Calculated properties

## Y$_{2}$HfSe$_{5}$ (Pnma, No. 62)
hybrid DFT (HSE06) results
computed direct band gap: 1.63 eV
computed energy gap including spin-orbit interaction: 1.51 eV
computed SOC-corrected minimum direct gap: 1.51 eV